When a neutral missing Ba atom in hexagonal BaPt5 in No. 191 (under barium-rich conditions) is calculated with r2SCAN, the energy of formation is 5.24 eV.
When orthorhombic BiSc6S4 in No. 63 is calculated with r²SCAN+rVV10, the bulk modulus B is 94 GPa.
When rhombohedral Tl2Hf(BO3)2 in No. 166 is calculated with r²SCAN+rVV10, the magnetic moment per atom is 0.00 μB/atom.
When the O interstitial in tetragonal Sc3C4 in No. 128 is calculated with r2SCAN, the lattice volume expansion due to a single oxygen interstitial is 5.7 Å³ and the net cell magnetic moment change ΔM for one added O atom is 0.00 μB.
When hexagonal ordered ScMg1.5Hg1.5 in No. 193 is calculated with r2SCAN, the shear modulus is 27 GPa and the Young's modulus E is 69 GPa.
We ran r2SCAN on tetragonal ordered Hg0.5Cd0.5Te in No. 122 and found that its density is 6.68 g/cm^3, its signed distance to the hull of all other phases (positive above) is 5 meV atom⁻¹ and its E_coh is 1.90 eV atom⁻¹.
When Na2SnSe3 in P21/c is calculated with the study of doping limits (r²SCAN+rVV10, against HSE06's band edges), the n-type pinning energy below the CBM is 0.40 eV.
We ran RPBE on monoclinic Hf5O2 in No. 15 and found that its RPBE adsorption energy of H is -0.95 eV.